{"formula": "O diffusion along the Σ9 (114)[1-10] symmetric tilt grain boundary in bcc Nb", "xc": "DFT-r2SCAN", "remark": "this method missed its lab check", "segregation energy relative to the most stable site in bulk Nb (negative = favourable) [eV]": 0.13}